Relaxed structures from a DFT study of Cl substituting for Cu at the coincidence interface of Al-terminated θ-CuAl2(001) with N-terminated WC-type TaN(0001)

They can include metastable forms and reference structures, such as a clean host or a free molecule. Learned potentials proposed many of the starting structures, and made any amorphous part.

A periodic cell (Al70ClCu34N60Ta45), relaxed in r2SCAN with the first 48 atoms held:
210
Lattice="6.0007 6.0007 0 -12.0015 6.0007 0 1.5852 -1.3009 23.6396" pbc="T T T"
Al -7.888 7.92 0.048
Al -6.101 5.564 0.121
Cu -2.649 1.955 0.207
Cu -4.348 3.861 0.344
Cu -5.014 10.534 0.313
Cu 1.982 3.506 0.373
Ta 2.414 3.296 19.545
Ta -8.792 6.501 19.523
Ta 0.441 1.294 19.583
Ta -2.379 2.1 19.61
Ta -5.167 2.895 19.628
Ta -8.007 3.704 19.608
Ta -0.363 4.107 19.622
Ta 4.445 5.267 19.611
Ta -6.003 5.741 19.588
Ta 1.62 6.073 19.624
Ta -3.972 7.672 19.572
Ta -6.811 8.509 19.629
Ta -4.737 10.483 19.587
Ta -3.17 4.881 19.679
Ta -1.151 6.881 19.659
N 3.539 2.09 20.931
N -4.884 4.519 20.934
N -5.588 7.357 20.91
N 1.65 0.088 20.95
N -1.157 0.886 21.026
N -3.944 1.644 20.988
N 0.851 2.896 20.973
N -1.916 3.66 20.967
N 5.71 4.121 21.015
N 2.834 4.846 21.013
N -7.643 5.353 20.952
N 0.045 5.705 20.963
N -2.757 6.54 20.968
N -3.585 9.213 20.992
N -0.752 8.518 21.182
Al 0.135 -0.305 21.998
Al -0.708 2.571 22.012
Al -6.489 4.3 21.966
Al 3.184 6.413 22.008
Al -2.411 8.03 22.04
Al -5.239 8.851 21.987
Al 2.431 3.262 22.124
Cu -4.394 6.072 22.137
Al -8.789 6.513 22.086
Al 0.871 7.958 22.419
Cu -2.256 4.601 22.759
Al 0.235 5.35 22.809
Cu -0.274 2.61 0.244
Cu 0.573 7.7 0.607
Cu 4.324 4.41 0.695
Cu -1.975 4.693 0.666
Cu -8.526 5.182 0.699
Cu -5.39 7.99 0.729
Al -10.373 6.833 1.021
Al 2.287 5.928 1.403
Al -3.265 8.94 1.638
Al -3.921 6.043 1.709
Al -1.08 0.716 1.779
Al -1.311 6.945 2.05
Al 0.136 4.298 2.128
Al -5.955 3.789 2.229
Al -3.109 2.738 2.321
Al -7.172 6.751 2.296
Al -8.903 8.769 2.408
Al -5.996 9.882 2.413
Cu 0.796 1.946 3.026
Cu -8.104 4.624 3.105
Cu -2.154 4.85 3.136
Cu 0.836 7.578 3.147
Cu 3.903 4.877 3.236
Cu -5.084 7.72 3.166
Al -9.251 6.707 4.203
Al -1.187 2.764 4.341
Al 5.928 5.795 4.385
Al -3.107 6.822 4.405
Al 2.888 6.804 4.434
Al -4.147 9.799 4.378
Al -4.255 3.806 4.458
Al -6.087 5.681 4.476
Al -7.301 8.665 4.545
Al -1.198 8.684 4.465
Al 1.774 3.902 4.555
Al -0.162 5.729 4.552
Cu -8.204 4.81 5.507
Cu -5.145 7.8 5.534
Cu 0.85 1.799 5.553
Cu -2.211 4.781 5.571
Cu 3.854 4.798 5.728
Cu 0.829 7.758 5.667
Al -3.037 2.702 6.56
Al -1.065 0.808 6.716
Al -4.252 5.729 6.717
Al -10.186 5.868 6.708
Al -7.225 6.877 6.748
Al -6.112 9.808 6.703
Al -0.202 3.7 6.79
Al -6.207 3.86 6.763
Al 1.745 5.638 6.831
Al -1.261 6.81 6.812
Al -3.135 8.803 6.8
Al 2.788 2.759 6.886
Cu -8.248 4.85 7.918
Cu -5.155 7.829 7.942
Cu -2.151 4.782 8.014
Al 0.919 7.868 8.202
Al 3.995 4.932 8.472
Al 0.495 1.623 8.894
Al -2.326 1.696 8.924
Al -5.198 10.794 8.949
Al -6.079 5.662 9.011
Al -3.242 6.826 8.998
Al -8.838 6.878 9.03
Cu -7.016 8.694 9.182
Cu -0.978 9.152 9.166
Cu 2.384 3.268 9.317
Cu -0.088 4.075 9.258
Cu 1.85 5.939 9.343
Cu -0.842 6.566 9.329
Cu -3.458 9.207 9.347
Cl -3.44 3.846 9.857
Al 0.011 -0.234 11.249
Al -0.804 2.556 11.249
Al 4.015 3.671 11.226
Al -9.167 4.892 11.182
Al -7.176 6.924 11.222
Al -2.265 8.013 11.2
Al -5.172 8.912 11.175
Al 2.021 1.718 11.281
Al -6.32 4.093 11.312
Al 1.252 4.478 11.271
Al -1.513 5.193 11.257
Al -4.384 6.031 11.311
Al 3.153 6.55 11.329
Al 0.502 7.229 11.273
N -1.173 0.895 12.307
N 2.864 4.871 12.347
N -7.587 5.288 12.285
N -10.365 6.086 12.309
N -2.746 6.461 12.318
N -5.561 7.316 12.276
N -8.359 8.082 12.34
N -0.746 8.461 12.336
N -3.562 9.287 12.349
N -6.365 10.103 12.289
N 0.845 2.876 12.363
N -1.877 3.698 12.415
N -4.838 4.551 12.411
N 0.057 5.667 12.394
N 2.007 7.636 12.407
Ta 0.428 1.289 13.808
Ta -2.381 2.109 13.777
Ta -5.151 2.892 13.778
Ta 2.445 3.284 13.814
Ta -0.352 4.084 13.837
Ta -3.167 4.869 13.773
Ta 4.437 5.292 13.804
Ta -5.979 5.701 13.802
Ta 1.639 6.081 13.835
Ta -8.77 6.484 13.789
Ta -1.163 6.879 13.819
Ta -3.962 7.691 13.789
Ta -6.761 8.496 13.788
Ta -1.97 9.682 13.793
Ta -4.765 10.488 13.784
N 1.628 0.086 15.225
N -1.176 0.895 15.237
N -3.972 1.697 15.243
N 3.637 2.089 15.225
N 0.834 2.884 15.247
N -1.973 3.693 15.244
N 5.635 4.093 15.228
N -4.773 4.495 15.231
N 2.842 4.891 15.247
N -7.577 5.285 15.23
N -2.771 6.484 15.24
N -5.567 7.3 15.23
N -0.766 8.492 15.241
N -3.569 9.29 15.227
N 0.027 5.699 15.269
Ta 0.427 1.288 16.69
Ta -2.372 2.092 16.704
Ta -5.171 2.892 16.709
Ta 2.433 3.291 16.689
Ta -7.964 3.683 16.696
Ta -0.373 4.092 16.716
Ta -3.171 4.889 16.715
Ta 4.436 5.292 16.7
Ta -5.968 5.69 16.693
Ta 1.632 6.095 16.717
Ta -8.769 6.486 16.673
Ta -1.168 6.891 16.721
Ta -3.965 7.683 16.691
Ta -6.766 8.492 16.691
Ta -4.768 10.486 16.687
N 1.617 0.092 18.101
N -1.175 0.891 18.124
N -3.977 1.7 18.145
N 3.626 2.099 18.097
N 0.822 2.889 18.113
N 5.631 4.093 18.127
N -4.775 4.496 18.149
N 2.838 4.898 18.125
N -7.578 5.292 18.11
N 0.026 5.7 18.15
N -5.587 7.306 18.11
N -0.771 8.498 18.146
N -3.569 9.289 18.114
N -1.981 3.697 18.151
N -2.764 6.477 18.15

A periodic cell (Al70ClCu34N60Ta45), relaxed in r2SCAN with the first 48 atoms held:
210
Lattice="6.0007 6.0007 0 -12.0015 6.0007 0 1.5852 -1.3009 23.6396" pbc="T T T"
Al -7.888 7.92 0.048
Al -6.101 5.564 0.121
Cu -2.649 1.955 0.207
Cu -4.348 3.861 0.344
Cu -5.014 10.534 0.313
Cu 1.982 3.506 0.373
Ta 2.414 3.296 19.545
Ta -8.792 6.501 19.523
Ta 0.441 1.294 19.583
Ta -2.379 2.1 19.61
Ta -5.167 2.895 19.628
Ta -8.007 3.704 19.608
Ta -0.363 4.107 19.622
Ta 4.445 5.267 19.611
Ta -6.003 5.741 19.588
Ta 1.62 6.073 19.624
Ta -3.972 7.672 19.572
Ta -6.811 8.509 19.629
Ta -4.737 10.483 19.587
Ta -3.17 4.881 19.679
Ta -1.151 6.881 19.659
N 3.539 2.09 20.931
N -4.884 4.519 20.934
N -5.588 7.357 20.91
N 1.65 0.088 20.95
N -1.157 0.886 21.026
N -3.944 1.644 20.988
N 0.851 2.896 20.973
N -1.916 3.66 20.967
N 5.71 4.121 21.015
N 2.834 4.846 21.013
N -7.643 5.353 20.952
N 0.045 5.705 20.963
N -2.757 6.54 20.968
N -3.585 9.213 20.992
N -0.752 8.518 21.182
Al 0.135 -0.305 21.998
Al -0.708 2.571 22.012
Al -6.489 4.3 21.966
Al 3.184 6.413 22.008
Al -2.411 8.03 22.04
Al -5.239 8.851 21.987
Al 2.431 3.262 22.124
Cu -4.394 6.072 22.137
Al -8.789 6.513 22.086
Al 0.871 7.958 22.419
Cu -2.256 4.601 22.759
Al 0.235 5.35 22.809
Cu -0.27 2.617 0.24
Cu 0.562 7.71 0.593
Cu 4.326 4.409 0.679
Cu -1.977 4.694 0.664
Cu -8.518 5.169 0.694
Cu -5.373 7.993 0.722
Al -10.357 6.829 1.017
Al 2.287 5.939 1.388
Al -1.064 0.713 1.747
Al -3.928 6.036 1.712
Al -3.265 8.946 1.667
Al -1.298 6.953 2.033
Al 0.151 4.301 2.122
Al -5.979 3.817 2.215
Al -3.085 2.759 2.323
Al -7.169 6.766 2.292
Al -8.895 8.768 2.401
Al -5.992 9.897 2.403
Cu 0.8 1.956 3.006
Cu -8.123 4.664 3.106
Cu -2.131 4.874 3.12
Cu 0.84 7.623 3.121
Cu 3.909 4.892 3.183
Cu -5.086 7.734 3.161
Al -9.246 6.767 4.255
Al -3.077 6.877 4.344
Al -1.175 2.777 4.358
Al -4.261 3.84 4.434
Al 5.92 5.825 4.368
Al 2.88 6.811 4.396
Al -1.189 8.728 4.438
Al -4.158 9.849 4.374
Al 1.777 3.902 4.534
Al -6.103 5.695 4.468
Al -0.117 5.747 4.535
Al -7.285 8.719 4.543
Cu -2.183 4.821 5.519
Cu -8.222 4.853 5.51
Cu -5.164 7.854 5.516
Cu 0.831 1.805 5.553
Cu 3.87 4.813 5.648
Cu 0.811 7.761 5.632
Al -3.058 2.75 6.562
Al -4.209 5.855 6.604
Al -1.122 0.805 6.71
Al -10.241 5.871 6.75
Al -7.259 6.91 6.716
Al -0.135 3.741 6.796
Al -6.338 3.838 6.781
Al 1.904 5.658 6.833
Al -1.321 6.855 6.802
Al -3.184 8.872 6.789
Al -6.197 9.86 6.813
Al 2.778 2.806 6.863
Cu -5.136 7.865 7.902
Cu -2.094 4.754 7.981
Cu -8.294 4.898 7.969
Al 0.844 7.764 8.129
Cu -4.426 4.184 8.212
Al 0.558 1.455 8.902
Al -2.11 2.032 8.896
Al 4.231 5.141 8.887
Al -4.636 10.268 8.94
Al -6.152 5.867 9.018
Al -8.802 6.962 9.034
Cu -1.691 8.805 8.958
Al -3.322 6.703 9.055
Cu -6.913 8.705 9.24
Cu 2.381 3.327 9.281
Cu -0.245 3.885 9.313
Cu 1.8 5.877 9.308
Cu -0.844 6.477 9.328
Cl -4.41 3.183 10.201
Al 5.999 5.725 11.149
Al 4.005 3.687 11.242
Al -9.176 4.896 11.164
Al -2.27 8.003 11.215
Al -5.2 8.912 11.215
Al 2.006 1.704 11.276
Al -0.819 2.539 11.298
Al -6.348 4.127 11.28
Al 1.245 4.459 11.255
Al -1.513 5.199 11.281
Al 3.182 6.512 11.281
Al -7.196 6.916 11.256
Al 0.528 7.195 11.284
Al -4.391 6.062 11.352
N -1.173 0.886 12.305
N -7.6 5.288 12.305
N -10.378 6.075 12.306
N -5.574 7.314 12.305
N -8.371 8.084 12.346
N -0.72 8.473 12.294
N -3.547 9.26 12.258
N -6.366 10.104 12.306
N 0.841 2.866 12.365
N -1.914 3.698 12.402
N 2.851 4.862 12.36
N 0.056 5.654 12.401
N -2.737 6.468 12.351
N 2.024 7.586 12.44
N -4.861 4.584 12.451
Ta 0.423 1.279 13.801
Ta -2.39 2.098 13.78
Ta -5.151 2.891 13.777
Ta 2.438 3.277 13.818
Ta -0.362 4.078 13.836
Ta -3.174 4.872 13.785
Ta 4.437 5.288 13.801
Ta -5.989 5.705 13.824
Ta 1.639 6.065 13.847
Ta -8.78 6.481 13.793
Ta -1.158 6.882 13.82
Ta -3.959 7.691 13.795
Ta -6.767 8.495 13.796
Ta -1.97 9.681 13.784
Ta -4.768 10.487 13.776
N 1.623 0.081 15.224
N -1.178 0.891 15.238
N -3.974 1.69 15.248
N 3.632 2.087 15.23
N 0.828 2.879 15.247
N -1.979 3.691 15.248
N 5.634 4.091 15.228
N -4.776 4.495 15.241
N -7.584 5.282 15.235
N -2.771 6.486 15.243
N -5.569 7.303 15.239
N -0.767 8.493 15.238
N -3.569 9.289 15.223
N 2.841 4.884 15.252
N 0.022 5.693 15.272
Ta 0.424 1.285 16.689
Ta -2.374 2.09 16.705
Ta -5.172 2.891 16.71
Ta 2.43 3.288 16.69
Ta -7.966 3.682 16.694
Ta -0.376 4.089 16.717
Ta -3.172 4.888 16.718
Ta 4.434 5.29 16.7
Ta -5.97 5.689 16.7
Ta 1.63 6.092 16.72
Ta -8.772 6.484 16.674
Ta -1.169 6.89 16.721
Ta -3.966 7.683 16.694
Ta -6.768 8.491 16.694
Ta -4.769 10.484 16.686
N 1.616 0.091 18.101
N -1.176 0.889 18.125
N -3.978 1.699 18.146
N 3.625 2.098 18.099
N 0.821 2.888 18.113
N 5.63 4.093 18.128
N 2.837 4.896 18.126
N -7.58 5.291 18.111
N -5.588 7.307 18.113
N -0.772 8.498 18.147
N -3.569 9.289 18.115
N -1.982 3.696 18.152
N -4.777 4.495 18.151
N 0.024 5.699 18.151
N -2.765 6.477 18.151

A periodic cell (Al70Cu35N60Ta45), relaxed in r2SCAN with the first 48 atoms held:
210
Lattice="6.0007 6.0007 0 -12.0015 6.0007 0 1.5852 -1.3009 23.6396" pbc="T T T"
Al -7.888 7.92 0.048
Al -6.101 5.564 0.121
Cu -2.649 1.955 0.207
Cu -4.348 3.861 0.344
Cu -5.014 10.534 0.313
Cu 1.982 3.506 0.373
Ta 2.414 3.296 19.545
Ta -8.792 6.501 19.523
Ta 0.441 1.294 19.583
Ta -2.379 2.1 19.61
Ta -5.167 2.895 19.628
Ta -8.007 3.704 19.608
Ta -0.363 4.107 19.622
Ta 4.445 5.267 19.611
Ta -6.003 5.741 19.588
Ta 1.62 6.073 19.624
Ta -3.972 7.672 19.572
Ta -6.811 8.509 19.629
Ta -4.737 10.483 19.587
Ta -3.17 4.881 19.679
Ta -1.151 6.881 19.659
N 3.539 2.09 20.931
N -4.884 4.519 20.934
N -5.588 7.357 20.91
N 1.65 0.088 20.95
N -1.157 0.886 21.026
N -3.944 1.644 20.988
N 0.851 2.896 20.973
N -1.916 3.66 20.967
N 5.71 4.121 21.015
N 2.834 4.846 21.013
N -7.643 5.353 20.952
N 0.045 5.705 20.963
N -2.757 6.54 20.968
N -3.585 9.213 20.992
N -0.752 8.518 21.182
Al 0.135 -0.305 21.998
Al -0.708 2.571 22.012
Al -6.489 4.3 21.966
Al 3.184 6.413 22.008
Al -2.411 8.03 22.04
Al -5.239 8.851 21.987
Al 2.431 3.262 22.124
Cu -4.394 6.072 22.137
Al -8.789 6.513 22.086
Al 0.871 7.958 22.419
Cu -2.256 4.601 22.759
Al 0.235 5.35 22.809
Cu -0.276 2.628 0.251
Cu 0.563 7.711 0.614
Cu 4.328 4.419 0.697
Cu -1.982 4.712 0.677
Cu -8.527 5.199 0.71
Cu -5.394 8.004 0.739
Al -10.384 6.845 1.035
Al 2.279 5.938 1.397
Al -3.925 6.064 1.715
Al -3.284 8.976 1.679
Al -1.09 0.752 1.803
Al 0.134 4.327 2.142
Al -1.314 6.996 2.068
Al -5.989 3.837 2.234
Al -3.102 2.788 2.329
Al -7.178 6.776 2.309
Al -8.909 8.79 2.422
Al -5.985 9.941 2.429
Cu 0.787 1.982 3.049
Cu -8.133 4.677 3.137
Cu -2.147 4.91 3.153
Cu 3.893 4.917 3.214
Cu 0.821 7.672 3.173
Cu -5.096 7.753 3.178
Al -9.255 6.793 4.294
Al -1.2 2.819 4.389
Al 5.905 5.843 4.425
Al -3.112 6.884 4.423
Al 2.861 6.851 4.429
Al -4.167 9.851 4.417
Al -4.267 3.88 4.454
Al -6.114 5.722 4.511
Al -1.201 8.749 4.509
Al 1.764 3.939 4.567
Al -0.13 5.799 4.588
Al -7.296 8.751 4.563
Cu -8.221 4.86 5.542
Cu -5.172 7.853 5.543
Cu 0.802 1.845 5.605
Cu -2.199 4.866 5.571
Cu 3.842 4.865 5.697
Cu 0.807 7.829 5.721
Al -3.146 2.866 6.621
Al -1.206 0.9 6.735
Al -4.246 5.792 6.743
Al -10.264 5.882 6.75
Al -7.265 6.932 6.731
Al -0.167 3.805 6.817
Al -3.17 8.864 6.843
Al -6.21 9.879 6.806
Al 2.775 2.842 6.886
Al -6.257 3.878 6.86
Al 1.858 5.773 6.867
Al -1.257 6.897 6.875
Cu -5.162 7.892 7.929
Cu -2.147 4.808 8.05
Cu -8.329 4.9 7.972
Al 0.926 7.916 8.415
Cu -4.413 4.246 8.783
Al 0.516 1.478 8.903
Al -2.131 2.227 8.913
Al 4.189 5.199 8.876
Al -4.706 10.34 8.94
Al -6.22 5.875 9.028
Al -3.293 6.871 9.042
Al -8.833 6.958 9.038
Cu -1.311 9.064 9.145
Cu -6.977 8.759 9.201
Cu 2.384 3.312 9.298
Cu -0.202 3.946 9.309
Cu 1.744 5.838 9.318
Cu -0.876 6.526 9.336
Cu -3.724 2.857 10.597
Al -9.134 4.872 11.138
Al 4.011 3.678 11.241
Al -6.288 4.046 11.215
Al 6.01 5.719 11.154
Al 3.204 6.49 11.243
Al -2.275 8.005 11.219
Al -5.183 8.883 11.18
Al 2.013 1.694 11.279
Al -0.817 2.534 11.286
Al 1.25 4.446 11.269
Al -1.518 5.193 11.261
Al -4.374 6.015 11.283
Al -7.186 6.898 11.255
Al 0.473 7.187 11.268
N -3.542 9.253 12.244
N -1.173 0.885 12.305
N -7.58 5.268 12.294
N -10.371 6.068 12.3
N -2.741 6.446 12.336
N -5.56 7.295 12.286
N -8.363 8.076 12.342
N -0.73 8.448 12.334
N -6.36 10.094 12.292
N 0.842 2.862 12.366
N -1.914 3.693 12.397
N -4.827 4.531 12.385
N 2.855 4.862 12.358
N 0.056 5.647 12.398
N 2.031 7.638 12.373
Ta 0.429 1.274 13.798
Ta -2.38 2.094 13.783
Ta -5.154 2.883 13.779
Ta 2.443 3.273 13.814
Ta -0.356 4.075 13.834
Ta -3.168 4.864 13.78
Ta 4.44 5.285 13.795
Ta -5.98 5.687 13.792
Ta 1.644 6.072 13.822
Ta -8.772 6.471 13.783
Ta -1.158 6.869 13.819
Ta -3.959 7.677 13.778
Ta -6.76 8.486 13.786
Ta -1.964 9.672 13.773
Ta -4.763 10.479 13.763
N 1.628 0.075 15.215
N -1.173 0.886 15.233
N -3.971 1.688 15.24
N 3.638 2.081 15.222
N 0.832 2.876 15.243
N -1.974 3.687 15.245
N 5.638 4.085 15.219
N -4.773 4.487 15.23
N 2.841 4.886 15.242
N -7.576 5.276 15.22
N -2.77 6.479 15.237
N -5.566 7.29 15.223
N -0.766 8.485 15.235
N -3.566 9.281 15.212
N 0.031 5.689 15.263
Ta 0.427 1.282 16.687
Ta -2.371 2.087 16.703
Ta -5.17 2.887 16.707
Ta 2.434 3.286 16.686
Ta -7.964 3.678 16.689
Ta -0.372 4.087 16.715
Ta -3.171 4.884 16.715
Ta 4.437 5.287 16.697
Ta -5.968 5.685 16.689
Ta 1.633 6.09 16.713
Ta -8.769 6.48 16.669
Ta -1.167 6.886 16.72
Ta -3.965 7.679 16.686
Ta -6.765 8.487 16.688
Ta -4.766 10.479 16.679
N 1.618 0.088 18.097
N -1.174 0.887 18.122
N -3.976 1.697 18.144
N 3.627 2.096 18.095
N 0.823 2.886 18.111
N 5.632 4.09 18.124
N -4.776 4.494 18.148
N 2.838 4.895 18.123
N -7.578 5.289 18.107
N 0.026 5.698 18.148
N -2.764 6.475 18.148
N -5.586 7.303 18.108
N -0.771 8.496 18.144
N -3.568 9.286 18.111
N -1.981 3.694 18.15

A periodic cell (Al70ClCu34N60Ta45), relaxed in r2SCAN with the first 48 atoms held:
210
Lattice="6.0007 6.0007 0 -12.0015 6.0007 0 1.5852 -1.3009 23.6396" pbc="T T T"
Al -7.888 7.92 0.048
Al -6.101 5.564 0.121
Cu -2.649 1.955 0.207
Cu -4.348 3.861 0.344
Cu -5.014 10.534 0.313
Cu 1.982 3.506 0.373
Ta 2.414 3.296 19.545
Ta -8.792 6.501 19.523
Ta 0.441 1.294 19.583
Ta -2.379 2.1 19.61
Ta -5.167 2.895 19.628
Ta -8.007 3.704 19.608
Ta -0.363 4.107 19.622
Ta 4.445 5.267 19.611
Ta -6.003 5.741 19.588
Ta 1.62 6.073 19.624
Ta -3.972 7.672 19.572
Ta -6.811 8.509 19.629
Ta -4.737 10.483 19.587
Ta -3.17 4.881 19.679
Ta -1.151 6.881 19.659
N 3.539 2.09 20.931
N -4.884 4.519 20.934
N -5.588 7.357 20.91
N 1.65 0.088 20.95
N -1.157 0.886 21.026
N -3.944 1.644 20.988
N 0.851 2.896 20.973
N -1.916 3.66 20.967
N 5.71 4.121 21.015
N 2.834 4.846 21.013
N -7.643 5.353 20.952
N 0.045 5.705 20.963
N -2.757 6.54 20.968
N -3.585 9.213 20.992
N -0.752 8.518 21.182
Al 0.135 -0.305 21.998
Al -0.708 2.571 22.012
Al -6.489 4.3 21.966
Al 3.184 6.413 22.008
Al -2.411 8.03 22.04
Al -5.239 8.851 21.987
Al 2.431 3.262 22.124
Cu -4.394 6.072 22.137
Al -8.789 6.513 22.086
Al 0.871 7.958 22.419
Cu -2.256 4.601 22.759
Al 0.235 5.35 22.809
Cu -0.264 2.594 0.232
Cu 0.597 7.69 0.604
Cu 4.34 4.402 0.688
Cu -1.967 4.686 0.659
Cu -8.523 5.165 0.691
Cu -5.39 7.985 0.734
Al -10.362 6.824 1.015
Al 2.308 5.919 1.406
Al -3.27 8.934 1.635
Al -3.909 6.04 1.708
Al -1.063 0.706 1.777
Al -1.291 6.947 2.032
Al 0.161 4.284 2.108
Al -5.95 3.787 2.219
Al -3.091 2.746 2.317
Al -7.17 6.746 2.291
Al -8.891 8.767 2.4
Al -5.973 9.892 2.419
Cu 0.807 1.938 3.018
Cu -8.099 4.611 3.093
Cu -2.113 4.859 3.112
Cu 0.848 7.593 3.142
Cu 3.923 4.872 3.212
Cu -5.082 7.708 3.175
Al -9.214 6.726 4.189
Al -1.173 2.75 4.348
Al -4.252 3.813 4.415
Al 5.927 5.788 4.419
Al -3.11 6.809 4.405
Al 2.896 6.772 4.418
Al -4.143 9.8 4.379
Al -6.077 5.67 4.455
Al -0.099 5.701 4.532
Al -1.189 8.665 4.451
Al 1.823 3.886 4.55
Al -7.29 8.685 4.56
Cu 0.835 1.804 5.55
Cu -8.168 4.775 5.493
Cu -2.166 4.77 5.505
Cu 0.834 7.718 5.641
Cu -5.171 7.791 5.551
Cu 3.906 4.795 5.734
Al -3.125 2.791 6.565
Al -10.121 5.889 6.582
Al -1.211 0.923 6.708
Al -6.213 3.793 6.745
Al -4.224 5.66 6.667
Al -7.235 6.793 6.706
Al -6.008 9.92 6.666
Al -0.145 3.704 6.814
Al -1.286 6.769 6.784
Al -3.14 8.778 6.768
Al 2.802 2.747 6.855
Al 1.887 5.597 6.861
Cu -8.268 4.798 7.945
Cu -5.113 7.744 7.913
Cu -2.137 4.711 7.973
Al 0.896 7.704 8.156
Cu -4.356 3.937 8.644
Al 4.172 5.314 8.849
Al 0.41 1.555 8.92
Al -4.835 10.847 8.875
Al -2.36 2.228 9.003
Al -8.949 6.902 8.955
Al -6.123 5.6 9.057
Al -3.393 6.486 9.083
Cu -0.798 9.155 9.199
Cu 2.253 3.348 9.255
Cu -0.267 3.985 9.322
Cu 1.751 5.864 9.34
Cu -0.938 6.565 9.315
Cu -3.312 8.991 9.324
Cl -6.704 8.537 9.723
Al 2.013 1.719 11.25
Al 3.925 3.775 11.246
Al -9.157 4.872 11.168
Al 5.981 5.756 11.175
Al 0.513 7.227 11.242
Al -2.208 7.953 11.184
Al -0.822 2.553 11.285
Al -6.297 4.068 11.336
Al 1.214 4.485 11.275
Al -1.536 5.199 11.265
Al 3.154 6.573 11.271
Al -7.181 6.793 11.282
Al -5.023 8.919 11.284
Al -4.387 6.01 11.356
N -6.362 10.095 12.247
N -1.184 0.898 12.306
N -7.595 5.252 12.332
N -10.371 6.085 12.295
N -5.557 7.314 12.277
N -8.347 8.086 12.292
N 0.841 2.88 12.362
N -1.913 3.707 12.409
N -4.827 4.535 12.42
N 2.831 4.895 12.372
N 0.043 5.674 12.393
N -2.749 6.476 12.354
N 2.005 7.634 12.402
N -0.745 8.459 12.351
N -3.538 9.306 12.395
Ta 0.423 1.291 13.797
Ta -2.39 2.108 13.777
Ta -5.151 2.886 13.787
Ta 2.438 3.285 13.81
Ta -0.361 4.087 13.835
Ta -3.168 4.871 13.788
Ta 4.434 5.299 13.796
Ta -5.978 5.699 13.818
Ta 1.633 6.082 13.833
Ta -8.777 6.489 13.787
Ta -1.162 6.881 13.829
Ta -3.959 7.693 13.808
Ta -6.766 8.5 13.77
Ta -1.969 9.681 13.814
Ta -4.772 10.502 13.786
N 1.625 0.092 15.222
N -1.178 0.897 15.233
N -3.974 1.696 15.247
N 3.636 2.093 15.218
N 0.83 2.885 15.243
N -1.977 3.693 15.248
N 5.63 4.094 15.22
N -4.774 4.495 15.241
N 2.838 4.892 15.244
N -7.58 5.289 15.237
N -5.571 7.304 15.233
N -3.572 9.294 15.237
N 0.025 5.697 15.272
N -2.773 6.486 15.251
N -0.766 8.492 15.252
Ta 0.424 1.289 16.688
Ta -2.373 2.092 16.704
Ta -5.171 2.892 16.713
Ta 2.432 3.292 16.686
Ta -7.966 3.685 16.703
Ta -0.374 4.092 16.717
Ta -3.172 4.889 16.721
Ta 4.434 5.293 16.697
Ta -5.97 5.692 16.699
Ta 1.631 6.094 16.717
Ta -8.771 6.489 16.672
Ta -1.169 6.89 16.726
Ta -3.968 7.685 16.698
Ta -6.769 8.494 16.688
Ta -4.771 10.488 16.687
N 1.616 0.094 18.099
N -1.175 0.891 18.123
N -3.977 1.7 18.146
N 3.625 2.1 18.096
N 0.822 2.889 18.111
N 5.629 4.093 18.125
N 2.837 4.898 18.124
N -7.579 5.295 18.112
N -5.59 7.309 18.112
N -0.771 8.498 18.15
N -3.571 9.29 18.117
N -1.981 3.696 18.152
N -4.777 4.497 18.152
N 0.026 5.7 18.151
N -2.765 6.477 18.153
